Compound, System, Method, Remark, "log10 of the net rate per site in s⁻¹ at 150 °C, ignoring competing reactions", "log10 of the net rate per site in s⁻¹ at 250 °C, ignoring competing reactions", "log10 of the net rate per site in s⁻¹ at 350 °C, ignoring competing reactions"
amorphous SiO₂ surface bearing 4.1 OH groups per nm², "reaction O-H* + Hf(NMe2)4 → O-Hf(NMe2)3* + HNMe2 (Hf(NMe2)4 = tetrakis(dimethylamido)hafnium) at a full inhibitor layer of acetic acid (bound by AcOH + OH* → C2H3O2* + H2O; 3.4 per nm²), less one molecule per cell,, at a gas pressure of 10 Pa, in a 1.45 nm² simulation cell", transition-state theory on HSE06-D3(BJ)//r2SCAN+rVV10, "not checked against measurements; from a constrained structure, not a true saddle; one patch of a glass that a learned potential made; the slab has a lower form; with estimated vibrations", 3.3, 1.7, 0.6